Computed values

r²SCAN-L run on MgCdZn2Te4 (space group R3m) finished: me* = 0.12 m_e
evGW0@r²SCAN run on MgPb₂I₆ (space group P-31m) finished: calculated VBM–CBM gap = 3.87 eV